Ga3N2As (No. 156), (10-10) in-plane biaxial strain of +2%, no out-of-plane cell relaxation by DFT (r2SCAN) -> average nearest-neighbor distance ⟨dNN⟩ 2.068 angstrom, d_min(As–first shell) 2.321 angstrom, longest center-to-vertex distance in the As coordination polyhedron 2.537 angstrom
platinum diboride (No. 59) by DFT (r2SCAN) -> average nearest-neighbor distance ⟨dNN⟩ 1.920 angstrom, a 3.082 angstrom, b lattice parameter 4.808 angstrom, lattice parameter c 4.042 angstrom, average Pt-site bond length (8 nearest neighbors) 2.252 angstrom
Cs2H2FBr3 (No. 42), lattice parameters set to Cs2H2FCl3 values by hybrid DFT (HSE06) -> average nearest-neighbor distance ⟨dNN⟩ 2.001 angstrom, average distance from the Br site to the atoms in its nearest-neighbour shell 1.799 angstrom
MnPb2 (I4/mcm), +3% shear strain between [110] and [001] by DFT (r2SCAN) -> average nearest-neighbor distance ⟨dNN⟩ 2.987 angstrom, d_min(Pb–first shell) 2.982 angstrom, longest center-to-vertex distance in the Pb coordination polyhedron 3.860 angstrom
Cd2OSe (No. 43), lattice parameters set to Mn2OSe values by DFT (r2SCAN) -> average nearest-neighbor distance ⟨dNN⟩ 2.164 angstrom, average Cd-site bond length (2 nearest neighbors) 2.062 angstrom
CaYIr2Ga (No. 44), under +3% shear between [001] and [100] by DFT (r2SCAN) -> average nearest-neighbor distance ⟨dNN⟩ 2.709 angstrom, d_min(Ir–first shell) 2.548 angstrom, longest center-to-vertex distance in the Ir coordination polyhedron 3.107 angstrom
AgHI2 (No. 140), lattice parameters set to KHI2 values by DFT (r2SCAN) -> average nearest-neighbor distance ⟨dNN⟩ 2.376 angstrom, average Ag-site bond length (8 nearest neighbors) 3.685 angstrom
In2BNP2 (No. 8), ε = -2.25% along [001], all other strain components zero by DFT (r2SCAN) -> average nearest-neighbor distance ⟨dNN⟩ 1.923 angstrom, d_min(In–first shell) 2.188 angstrom, longest center-to-vertex distance in the In coordination polyhedron 2.199 angstrom
Mg2GeSiP4 (No. 82), lattice parameters set to Mg2SnSiP4 values by hybrid DFT (HSE06) -> average nearest-neighbor distance ⟨dNN⟩ 2.378 angstrom, average Ge-site bond length (4 nearest neighbors) 2.378 angstrom
zirconium trisulfide (No. 11), ε = +3% along [010], all other strain components zero by r²SCAN+D3(BJ) -> average nearest-neighbor distance ⟨dNN⟩ 2.345 angstrom, d_min(Zr–first shell) 2.626 angstrom, longest center-to-vertex distance in the Zr coordination polyhedron 2.729 angstrom
MgV2Rh3 (No. 123), lattice parameters set to MgTi2Rh3 values by DFT (r2SCAN) -> average nearest-neighbor distance ⟨dNN⟩ 2.635 angstrom, average V-site bond length (8 nearest neighbors) 2.624 angstrom
Ta2Nb2CN (Imm2), on the lattice of Ta2Mo2CN by DFT (r2SCAN) -> average nearest-neighbor distance ⟨dNN⟩ 2.090 angstrom, average Nb-site bond length (3 nearest neighbors) 2.152 angstrom
Sc2PdCu (No. 123), lattice parameters set to Sc2PdAg values by DFT (r2SCAN) -> average nearest-neighbor distance ⟨dNN⟩ 2.900 angstrom, average Cu-site bond length (8 nearest neighbors) 2.893 angstrom
Ag2CdSiS4 (No. 31), under +1.2% shear between [010] and [100] by hybrid DFT (HSE06) -> average nearest-neighbor distance ⟨dNN⟩ 2.286 angstrom, d_min(Si–first shell) 2.127 angstrom, longest center-to-vertex distance in the Si coordination polyhedron 2.144 angstrom
Ca2Ti2SnSiO10 (C2), +2.25% biaxial strain in the (010) plane, other dimensions held by hybrid DFT (HSE06) -> average nearest-neighbor distance ⟨dNN⟩ 1.881 angstrom, d_min(Sn–first shell) 1.924 angstrom, longest center-to-vertex distance in the Sn coordination polyhedron 1.931 angstrom
Sc4AsSb2Bi (No. 10), (001) in-plane biaxial strain of -3.6%, no out-of-plane cell relaxation by DFT (r2SCAN) -> average nearest-neighbor distance ⟨dNN⟩ 2.795 angstrom, d_min(Sb–first shell) 2.813 angstrom, longest center-to-vertex distance in the Sb coordination polyhedron 2.928 angstrom